tin tungstate (SnWO4) (space group P213, #198) | r²SCAN | largest linear electro-optic coefficient: 0.32 pm/V | maximum n³r: 2.58 pm/V | largest n³r divided by the dielectric constant along the field: 0.17 pm/V | index of refraction (n): 2.003
C5H8LiNO4 (space group P1, #1) | r²SCAN and r²SCAN+rVV10 | largest linear electro-optic coefficient: 2.37 pm/V | maximum n³r: 9.79 pm/V | largest n³r divided by the dielectric constant along the field: 2.19 pm/V
BaAl2GeS6 (space group P1) | r²SCAN | largest linear electro-optic coefficient: 4.40 pm/V | maximum n³r: 46.9 pm/V | largest n³r divided by the dielectric constant along the field: 3.88 pm/V
4H-zinc sulfide | r²SCAN | largest linear electro-optic coefficient: 2.03 pm/V | maximum n³r: 25.8 pm/V | largest n³r divided by the dielectric constant along the field: 2.99 pm/V
BiInO3 (space group R3c) | r²SCAN | largest linear electro-optic coefficient: 16.7 pm/V | maximum n³r: 205 pm/V | largest n³r divided by the dielectric constant along the field: 7.36 pm/V
Au2Se4SiSr (space group I222, #23) | r²SCAN and r²SCAN+rVV10 | largest linear electro-optic coefficient: 4.76 pm/V | maximum n³r: 77.0 pm/V | largest n³r divided by the dielectric constant along the field: 4.49 pm/V
Br4InNa (space group P212121, #19) | r²SCAN and r²SCAN+rVV10 | largest linear electro-optic coefficient: 0.89 pm/V | maximum n³r: 5.25 pm/V | largest n³r divided by the dielectric constant along the field: 0.76 pm/V
Be3F9RbZn (space group P-6c2, #188) | r²SCAN | largest linear electro-optic coefficient: 0.45 pm/V | maximum n³r: 1.18 pm/V | largest n³r divided by the dielectric constant along the field: 0.27 pm/V